Simulation summary

SevenNet-l3i5 (machine-learned potential) predicts that Ta₂RuCo₅ in Cmmm has a bulk modulus B_0 of 234 GPa.
GGA-PBEsol predicts that Cd₃AlGa₂As₃Se₃ in Cm has a bulk modulus B_0 of 60 GPa.
PET-OMat-S (machine-learned potential) predicts that Fe₅Ag₂Pt₂Ni in Pmm2 has a bulk modulus B_0 of 137 GPa.
GGA-PBEsol predicts that Ti3Co2Ga3 in P-62m has a bulk modulus B_0 of 152 GPa.
GGA-PBEsol gives Zr2Ge in I4/mcm a bulk modulus B_0 of 131 GPa.
r²SCAN gives Fr2KI3 in P-3m1 a bulk modulus B_0 of 10 GPa.
GGA-PBEsol gives Cu₄Mo₃WO₁₄ in P1 (remark: doubtful: the cell isn't fully relaxed) a bulk modulus B_0 of 61 GPa.
GGA-PBEsol gives Mg2SnSiP4 in I-4 a bulk modulus B_0 of 67 GPa.
SevenNet-0 (machine-learned potential) predicts that MgCd2CuO4 in Cmmm has a bulk modulus B_0 of 135 GPa.
GGA-PBEsol gives YNiF₅ in C2/c (remark: not the ground state) a bulk modulus B_0 of 100 GPa.
PET-MAD-S 1.6 (machine-learned potential) gives Ta₂MoO₆ in P4₂/mnm a bulk modulus B_0 of 233 GPa.
PET-OMAD-S (machine-learned potential) predicts that Sc₂Hf₃N₄ in P-3m1 has a bulk modulus B_0 of 195 GPa.
GGA-PBEsol gives InGa₄N₂As₃ in R3m a bulk modulus B_0 of 81 GPa.
r²SCAN gives aluminium monosulfide (AlS) in Fm-3m a bulk modulus B_0 of 80 GPa.
MACE-MPA-0 (machine-learned potential) predicts that Fe₅Ir₄ in I4/mmm has a bulk modulus B_0 of 196 GPa.
MACE-MPA-0 (machine-learned potential) gives TaNb₃Ru₄ in I4/mmm a bulk modulus B_0 of 209 GPa.
PET-OMat-S (machine-learned potential) gives Ti₄VIr₃ in I4/mmm a bulk modulus B_0 of 200 GPa.
PET-MAD-S 1.6 (machine-learned potential) predicts that Cs₂LiSb in Cmcm has a bulk modulus B_0 of 12 GPa.
PET-OMat-S (machine-learned potential) gives Zn₃Cd₅Hg₂Se₂Te₈ in Pm a bulk modulus B_0 of 37 GPa.
GGA-PBEsol predicts that MgCdZn₂Te₄ in Pm has a bulk modulus B_0 of 43 GPa.
GGA-PBEsol predicts that Cr2MoVN4 in P-6m2 has a bulk modulus B_0 of 371 GPa.
GGA-PBEsol predicts that Ir₃Zn in I4/mmm has a bulk modulus B_0 of 309 GPa.
r²SCAN gives Ba₃RaF₈ in Pm-3m a bulk modulus B_0 of 60 GPa.
PET-OMat-S (machine-learned potential) gives TaNb₂Mo₃Co₁₅Pt₃ in P1 a bulk modulus B_0 of 228 GPa.
MACE-MPA-0 (machine-learned potential) predicts that LaBiPbSnO₆ in R3 has a bulk modulus B_0 of 87 GPa.
MACE-MPA-0 (machine-learned potential) predicts that Pt₃Zn₂O₈ in C2/m has a bulk modulus B_0 of 128 GPa.
PET-OMat-S (machine-learned potential) gives Ti5VRh6 in Immm a bulk modulus B_0 of 188 GPa.
GGA-PBEsol gives Sc₄PtCu₂Ga in R-3m a bulk modulus B_0 of 107 GPa.
r²SCAN predicts that HgHfTiAg in Cmm2 has a bulk modulus B_0 of 112 GPa.
MACE-MPA-0 (machine-learned potential) gives wolframite-type magnesium molybdate a bulk modulus B_0 of 124 GPa.
r²SCAN predicts that Cd₃ZnSTe₃ in Amm2 has a bulk modulus B_0 of 45 GPa.
r²SCAN predicts that Hf₄CoZn in P4/mmm has a bulk modulus B_0 of 124 GPa.